DFT results

B11 TiAg (space group P4/nmm)
functional: TASK
density of states within about 0.4 eV of the Fermi level: 0.447 states/eV per atom